Simulation summary

Compound & Symmetry & System & experiment & Method & Result \\
\hline
YNb$_3$O$_6$ & P6$_3$22 & - & - & r2SCAN & static dielectric constant 13.0 \\
Zr$_5$Zn$_2$ & I4/mmm & - & - & r2SCAN & computed energy band gap 0.00 eV \\
LaSnS(110) surface & P4/nmm & - & - & r2SCAN+rVV10 & surface energy per unit area 0.79 J m⁻² \\
TiVO4 & Pc & - & - & r2SCAN+U & mass density 4.47 g/cc; decomposition energy ΔE$_d$ (compound minus competing phases) 20 meV/atom \\
K5Li2Sr2Te3 & P-3m1 & - & - & PBEsol & volume per atom 46.5 Å^3/atom \\
zinc-blende BePo & F-43m & - & - & r2SCAN+rVV10 & volume per atom 25.0 Å^3/atom \\
Nb$_5$GeSb$_2$ & I4/mcm & - & - & Meep, on r2SCAN+rVV10 & photomask dense-line image contrast 95.9 %; mask ΔBF between two pitches 5.5 nm \\
3C-AlN & - & temperature: 300 & AlN (P63mc): thermal conductivity = 250 W/(m K) (ceramic) & Boltzmann equation in r2SCAN & average lattice thermal conductivity at 300 K from the Boltzmann transport equation with r2SCAN 312.84 W m⁻¹ K⁻¹; lattice thermal conductivity along the least conductive direction at 300 K (r2SCAN) 312.8 W m⁻¹ K⁻¹; κ$_{ph}$ anisotropy ratio (max/min, 300 K, r2SCAN-BTE) 1.00; mean relative phonon linewidth at 300 K (BTE, r2SCAN) 0.20 %; fraction of the phonon thermal conductivity carried by interband tunneling at 300 K (r2SCAN BTE) 1.00 % \\
Li$_2$PdPt & P$\bar{6}$m2 & spin-orbit: if heavy & - & the Boltzmann equation for a metal (on r2SCAN's electron-phonon coupling, with PBEsol's spin-orbit correction) & r2SCAN electron-phonon resistivity at 300 K, SOC-corrected where applicable 4.39 μΩ-cm; minimum over directions of the phonon-limited resistivity ρ at 300 K (r2SCAN, with SOC correction if any) 3.27 μΩ-cm; maximum-to-minimum directional resistivity ratio from r2SCAN with any spin-orbit coupling correction 4.26; r2SCAN electron mean free path at 300 K, including any spin-orbit correction 28.2 nm; Drude relaxation time at 300 K (r2SCAN, with any spin-orbit correction) 28.4 fs; electrical resistivity of a square nanowire 8 nm wide at 300 K (r2SCAN, with any SOC correction) 7.7 μΩ-cm \\
ZnBe$_4$Te$_5$ & I$\bar{4}$ & - & - & r2SCAN+rVV10 & G 38 GPa; Young's modulus (Y) 95 GPa \\
ZnSnN2 & Pmc21 & - & - & HSE06 & computed minimum direct band gap 1.32 eV; computed electronic band gap E$_g$ with SOC included 1.32 eV \\
NaLiTlBi & F$\bar{4}$3m & - & - & r2SCAN+rVV10 & B$_0$ 30 GPa \\